Calculated properties

crystal; symmetry; system; method; remark; electron affinity [eV]
CsAsH2; Cm; (010) surface, 14.8 Å film; r²SCAN; -; 1.31
orthorhombic Ba2TiS3Se; Immm, orthorhombic; (010) slab, 7.3 Å thin film; HSE06; -; 3.94
rhombohedral SrPtO3; R-3, rhombohedral; (11-20) slab, 5.5 Å thin film; HSE06; -; 4.39
hexagonal SnZnTe2; P63mc, hexagonal; two-dimensional (2D) nanosheet, 1 layer thick; r²SCAN; doubtful; 4.72
tetragonal LiTlSe2; I-42d, tetragonal; (110) slab, 10.5 Å thin film; vdW-DF3-opt1; -; 4.90
orthorhombic YAlN2; Pna21, orthorhombic; (010) slab, 3.5 Å thin film; HSE06; -; 1.62
rhombohedral NaAgF2; R-3m, rhombohedral; (100) slab, 13.6 Å thin film; PBEsol; -; 3.85
rhombohedral SnZrBr6; R-3, rhombohedral; (11-20) slab, 17.1 Å thin film; PBEsol; -; 4.83
monoclinic Cu2HgGeS3Te; Cm, monoclinic; (010) slab, 7.9 Å thin film; r²SCAN; -; 4.16
monoclinic In3GaSe4; Cm, monoclinic; two-dimensional (2D) nanosheet, 1 layer thick; LDA; doubtful; 4.54
trigonal TiSiC2; P3m1, trigonal; (11-20) slab, 9.7 Å thin film; LDA; -; 3.61
rhombohedral PbSnTe2; R-3m, rhombohedral; (11-20) slab, 4.5 Å thin film; LDA; -; 3.98
CaMgSb; I4/mmm; (100) surface, 8.8 Å film; HISS; -; 3.64
K2NiF4; I4/mmm; (001) surface, 19.4 Å film; PBEsol; not the ground state; 3.23
Sb2Te5; C2/m; sheet, 2 layers; MS-PBEl; -; 4.34
rhombohedral Pb4CdS3Se2; R3m, rhombohedral; (11-20) slab, 8.3 Å thin film; HISS; -; 3.07